Crystal & Space group & System & Theory & Remark & Electron effective mass [m₀] \\
\hline
Sr$_{2}$HfZrO$_{6}$ & P4/mmm & - & DFT-r2SCAN & - & 0.52 \\
Hg$_{2}$Zn$_{6}$S$_{7}$Se & P3m1 & -1% isotropic strain within the (11-20) plane & DFT-PBE & - & 0.12 \\
BaCdAsF & P4/nmm & with the lattice vectors of BaCdSbF & DFT-PBE & - & 0.23 \\
BaPb$_{2}$Ti$_{3}$O$_{9}$ & Cmmm & - & DFT-PBEsol & doubtful & 0.62 \\
K2TiCl6 & P21/c & on the lattice of K2SnCl6 & DFT-r2SCAN & doubtful & 3.55 \\
GeSi$_{3}$C$_{4}$ & P3m1 & under uniaxial strain of -1.5% in the [0001] direction & GLLB-SC & - & 0.37 \\
BaCaSn$_{2}$O$_{6}$ & Amm2 & - & DFT-PBEsol & - & 0.20 \\
SbCl3 & - & sheet & GLLB-SC & - & 0.82 \\
Li$_{2}$TeO$_{3}$ & Cmm2 & - & r2SCAN+D3(BJ) & - & 0.81 \\
TaNb$_{3}$N$_{4}$ & Pmm2 & under uniaxial strain of +3% in the [010] direction & SCAN & doubtful & 0.28 \\
trigonal K$_{3}$NaCr$_{2}$O$_{8}$ & - & +3% [0001] uniaxial strain, lateral dimensions fixed & DFT-PBEsol & doubtful & 5.01 \\
α-quartz-type CO$_{2}$ & - & under an applied pressure of 7.5 GPa & DFT-PBEsol & - & 1.06 \\